First-principles data

Task: estimate the r²SCAN result for Nowotny phase Mo5Si3C.
Answer: ρ 8.01 g cm⁻³, decomposition energy ΔEd (compound minus competing phases) 41 meV/atom, E_coh 5.85 eV per atom and total DOS at the Fermi energy 0.46 per eV per atom

Q: What does r²SCAN give for the (03-1) surface of Sc9Ti4N14 (space group P-1)?
A: The specific surface energy is 1.3 J/m^2.

Task: estimate the HSE result for Na5VS4 (sodium vanadium sulfide) (space group P21/m).
Answer: mean atomic volume 23 Å^3/atom

Q: What does r2SCAN+rVV10 give for As24 B22 Be1 Ge1 (space group P-42m)?
A: The B0 is 136 GPa.

Task: estimate the r2SCAN+U result for VSi(PO4)2 (space group Pccn).
Answer: mean atomic volume 14 Å^3/atom

Q: What does GGA-PBEsol give for Sc2Hg2O (scandium mercury oxide) (space group Fd-3m)?
A: The heat of formation is -1.4 eV per atom.

Task: estimate the r2SCAN with independent particles and HSE06's gap result for As4 Cd1 Si2 Zn1 (space group I-4).
Answer: polarization anisotropy of the absorption onset 0.12 eV, ε∞ (IPA) 10.44, photovoltaic efficiency limit for an absorber thickness of 500 nm 23.2 % and abs. coeff. (589 nm) 2.51 per μm

Task: estimate the r²SCAN result for the Mn-Al compound MnAl2 (space group I4/mmm).
Answer: ρ 4.27 g cm⁻³ and E_coh 3.69 eV per atom

Task: estimate the r2SCAN with the coupling to phonons result for LiMg5B10C2 (space group Amm2) (spin-orbit: if heavy).
Answer: r2SCAN electronic specific heat coefficient γ, including any spin-orbit correction 9.20 mJ/(mol K²)

Q: What does HSE give for K1 O3 Sb1 (space group R-3)?
A: The theoretical minimum direct energy gap is 4.92 eV.

Q: What does r²SCAN give for the Au1 In3 Li2 Pd2 Ti3 (0001) surface (space group P3m1) (remark: may be polar)?
A: The specific surface energy is 1.4 J/m^2.

Q: What does r²SCAN give for the Hf-Nb-Cu compound Hf2Nb3Cu2 (space group Cmmm)?
A: The ρ is 10.46 g cm⁻³, the decomposition energy ΔEd (compound minus competing phases) is 137 meV/atom, the E_coh is 5.65 eV per atom and the total DOS at the Fermi energy is 0.99 per eV per atom.

Q: What does r2SCAN+D4 give for the Br1 Sb1 Te1 (100) surface (space group Pnma)?
A: The specific surface energy is 0.2 J/m^2.

Task: estimate the r²SCAN result for the Ca6 N1 O1 Pb2 (331) surface (space group Fm-3m).
Answer: work function 2.8 eV

Q: What does r2SCAN+rVV10 give for C3H5NS2 (space group P-1)?
A: The ρ is 1.67 g cm⁻³, the decomposition energy ΔEd (compound minus competing phases) is 146 meV/atom and the E_coh is 4.24 eV per atom.

Task: estimate the strained cells' levels (r2SCAN, without spin-orbit coupling) result for NaCuIn2Te4 (sodium copper indium telluride) (space group I-4) (temperature: 600, bands: hse06, carriers: holes, doping: 19).
Answer: valence-band deformation potential 1.0 eV

Q: What does r2SCAN+rVV10 give for Sb1 Te4 Y1 (space group P4/nmm)?
A: The heat of formation is -0.7 eV per atom.

Task: estimate the r²SCAN result for Ca1 Li1 O4 P1 (space group P63).
Answer: magnetic moment per atom 0.0 μ_B/atom

Task: estimate the HSE result for wulfenite (PbMoO4) (space group I41/a).
Answer: theoretical band gap Eg 3.7 eV

Task: estimate the r2SCAN+rVV10 result for PdTe5 (space group P-3m1).
Answer: ρ 7.39 g cm⁻³, E_coh 2.95 eV per atom and total DOS at the Fermi energy 0.493 per eV per atom

Task: estimate the r²SCAN result for a (01-12)-oriented surface of Mg3N2 (magnesium nitride) (space group R3m) (remark: may be polar).
Answer: specific surface energy 1.4 J/m^2

Task: estimate the r2SCAN+U result for CuPd3O4 (space group Cmmm).
Answer: heat of formation -0.7 eV per atom

Task: estimate the r2SCAN+U result for Cr3 Lu9 O28 Sb4 (space group P2).
Answer: ρ 8.40 g cm⁻³ and decomposition energy ΔEd (compound minus competing phases) 19 meV/atom

Task: estimate the r²SCAN result for FeNiSi4 (space group I41/amd).
Answer: pressure coefficient of the highest zone-center phonon frequency 4.39 cm⁻¹ per GPa, Grüneisen parameter γ of the highest Γ-point mode 2.02, pressure coefficient of the highest-frequency Raman mode 4.43 cm⁻¹ per GPa, minimum Grüneisen parameter of zone-center modes above 50 cm⁻¹ 1.20, bulk modulus from hydrostatic compression 186 GPa and highest zone-centre vibrational wavenumber excluding the longitudinal-optical (LO) shift 406 1/cm